Compound  Symmetry  System  Functional  Remark  Result
HZO (HfZrO4)  #7  complex formed by the hydrogen interstitial and a carbon atom occupying an oxygen lattice site, O position, neighbour shell 2 Hf + 1 Zr averaging 2.11 Å, spin moment 1 μB at q = 0, 0 μB at q = -1, metastable at q = -1  DD-r2SCAN  one charge is never the lowest (negative U); such values missed their lab check  relaxation energy in charge state 0, from the equilibrium geometry of charge state -1 1.14 eV; SHR in charge state 0, from the geometry of charge state -1 28; effective phonon energy ħΩ in charge state 0, along the 0/-1 configuration coordinate 34 meV; relaxation energy in charge state -1, from the equilibrium geometry of charge state 0 1.17 eV; SHR in charge state -1, from the geometry of charge state 0 30; effective phonon energy ħΩ in charge state -1, along the 0/-1 configuration coordinate 34 meV
hexagonal La2O3  P-3m1  C on La's site, net spin 1 μB at charge -2 and 2 μB at charge -3, in a metastable form at charge -3  DD-r2SCAN  it has rearranged away from the named sites; one charge is never the lowest (negative U); the same atoms are lower as another defect; such values missed their lab check  relaxation energy in charge state -2, from the equilibrium geometry of charge state -3 1.15 eV
wurtzite GaN  P63mc  Fe on Ga's site next to a vacancy of N, net spin 5 μB at charge +3 and 4 μB at charge +2, in a metastable form at charge +3  HISS  such values missed their lab check  relaxation energy in charge state +3, from the equilibrium geometry of charge state +2 0.48 eV; SHR in charge state +3, from the geometry of charge state +2 9.0; effective phonon energy ħΩ in charge state +3, along the +3/+2 configuration coordinate 45 meV; relaxation energy in charge state +2, from the equilibrium geometry of charge state +3 0.48 eV; SHR in charge state +2, from the geometry of charge state +3 9.2; effective phonon energy ħΩ in charge state +2, along the +3/+2 configuration coordinate 45 meV
rutile titanium dioxide  -  ruthenium atom occupying a titanium lattice site, spin magnetic moments of 1 and 2 μB in charge states +3 and +2, respectively  HSE06  depends on the cell's size; from an extrapolated curve; such values missed their lab check  relaxation energy in charge state +3, from the equilibrium geometry of charge state +2 0.74 eV; SHR in charge state +3, from the geometry of charge state +2 17
4H-silicon carbide  -  complex formed by the hydrogen interstitial and the carbon vacancy, C(h) site, total magnetization 1 μ_B (q = +2) and 0 μ_B (q = +1), metastable structure at q = +1  HISS  one charge is never the lowest (negative U); such values missed their lab check  relaxation energy in charge state +2, from the equilibrium geometry of charge state +1 0.80 eV; SHR in charge state +2, from the geometry of charge state +1 19; effective phonon energy ħΩ in charge state +2, along the +2/+1 configuration coordinate 40 meV; relaxation energy in charge state +1, from the equilibrium geometry of charge state +2 0.70 eV; SHR in charge state +1, from the geometry of charge state +2 15; effective phonon energy ħΩ in charge state +1, along the +2/+1 configuration coordinate 42 meV
bixbyite In2O3  Ia-3  Re on In's site, on the In site with 6 O neighbours at a mean 2.19 Å, net spin 0 μB at charge +4 and 1 μB at charge +3  HSE06  such values missed their lab check  relaxation energy in charge state +4, from the equilibrium geometry of charge state +3 0.79 eV; SHR in charge state +4, from the geometry of charge state +3 17; effective phonon energy ħΩ in charge state +4, along the +4/+3 configuration coordinate 40 meV; relaxation energy in charge state +3, from the equilibrium geometry of charge state +4 0.81 eV; SHR in charge state +3, from the geometry of charge state +4 18; effective phonon energy ħΩ in charge state +3, along the +4/+3 configuration coordinate 40 meV
zinc-blende gallium arsenide  #216  tungsten interstitial, spin magnetic moments of 2 and 1 μB in charge states +2 and +1, respectively  r²SCAN  such values missed their lab check  relaxation energy in charge state +2, from the equilibrium geometry of charge state +1 0.16 eV; SHR in charge state +2, from the geometry of charge state +1 13; effective phonon energy ħΩ in charge state +2, along the +2/+1 configuration coordinate 11 meV; relaxation energy in charge state +1, from the equilibrium geometry of charge state +2 0.17 eV; SHR in charge state +1, from the geometry of charge state +2 12; effective phonon energy ħΩ in charge state +1, along the +2/+1 configuration coordinate 13 meV
wurtzite aluminum nitride  #186  complex formed by the nitrogen vacancy and a zinc atom occupying an aluminum lattice site, spin magnetic moments of 1 and 0 μB in charge states -1 and -2, respectively  r²SCAN  a lower electronic state was found; one charge would lose its carrier to a band; such values missed their lab check  relaxation energy in charge state -1, from the equilibrium geometry of charge state -2 0.79 eV; SHR in charge state -1, from the geometry of charge state -2 16; effective phonon energy ħΩ in charge state -1, along the -1/-2 configuration coordinate 41 meV; relaxation energy in charge state -2, from the equilibrium geometry of charge state -1 0.74 eV; SHR in charge state -2, from the geometry of charge state -1 15; effective phonon energy ħΩ in charge state -2, along the -1/-2 configuration coordinate 42 meV